First-principles data

formula; symmetry; system; theory; remark; result
SrNi4O8; R-3m; -; LDA+U; -; "density of states within about 0.4 eV of the Fermi energy 0.302 states/eV per atom; DOS spin polarization near E_F 13.85 %; max. atomic spin moment m_s 1.721 μB"
Rh2Ni; P-3m1; (10-10) surface, 9.1 Å film; HSE06; doubtful: the run may have ended in a false, metastable or unconverged electronic or spin state; electron work function 4.60 eV
Au5Cu3Sn8; P3m1; Al substituting for Sn (site 6 of 8), 1 in 24; PBEsol; -; density of states within about 0.4 eV of the Fermi energy 0.338 states/eV per atom
ordered Ga₀.₅Al₀.₅P₀.₂₅As₀.₇₅; Fmm2; Te-for-As substitution (TeAs) (site 1 of 2), substitution level 1/12; r²SCAN; -; "lattice parameter along the a axis 8.005 Å; b 8.059 Å; unit-cell edge length c 11.21 Å; mean dopant-site bond length (CN = 4) 2.699 Å; relative variation of the volume per atom 1.850 %"
Np2NSb; R-3m; (11-20) surface, 6.7 Å film; PBEsol+SOC; -; magnetic moment 1.70 μB per atom
GaB₂P₂Sb; P3m1; Si-for-P substitution (SiP) (next to 3 B and 1 Ga), substitution level 1/8; r²SCAN; -; "lattice parameter along the a axis 3.581 Å; unit-cell edge length c 8.981 Å; mean dopant-site bond length (CN = 4) 2.202 Å; relative variation of the volume per atom -0.226 %"
ordered In₀.₅Al₁.₅NP; P3m1; -; HSE06; doubtful: it includes the strain energy of another functional's geometry; E_f -0.44 eV per atom
CsClF₂; C2/m; -; r²SCAN; -; volume per atom 28.5 A^3/atom
intermetallic La₃Au₈In₃; C2/m; neutral Au vacancy defect (VAu) (6-fold site), 28-atom host supercell, chemical potentials taken from the elemental phases; r²SCAN; -; ΔE_f 1.01 eV
Cu₂SiTe₃; Cc; (010)-oriented surface, 18.7 Å thin film; mBEEF; doubtful: it includes the strain energy of another functional's geometry; surface energy σ 0.42 J m⁻²
CaBiO₃ (calcium bismuth oxide); R3; Na-for-Ca substitution (NaCa) (site 2 of 2), doped with 12.5% sodium; PBEsol; -; "net magnetic moment of the simulation cell (spin only) 0.941 μB; max. atomic spin moment m_s 0.057 μB"
intermetallic ScTiNi₄Ga₂; P6̄m2; neutral Ni vacancy defect (VNi) (next to 3 Ga, 4 Ni, 3 Sc and 1 Ti), 32-atom host supercell, chemical potentials taken from the elemental phases; r²SCAN; -; ΔE_f 1.25 eV
ordered PbS₀.₇₅Te₀.₂₅; Pm; neutral antisite Te on the S sublattice (TeS) (site 1 of 3), 32-atom host supercell, chemical potentials taken from the elemental phases; LDA; -; ΔE_f 0.49 eV
NbTe3; -; sheet; PBEsol; -; electron work function 4.81 eV
CaCr₂B₆ (calcium chromium boride); Immm; neutral B vacancy defect (VB) (site 1 of 2), 27-atom host supercell, chemical potentials taken from the elemental phases; r2SCAN+rVV10; -; ΔE_f 1.77 eV
ZnBaP₂O₇; P1̄; -; BEEF-vdW; -; "theoretical maximum gap around the Fermi energy 4.793 eV; theoretical energy gap between occupied and unoccupied states 4.793 eV"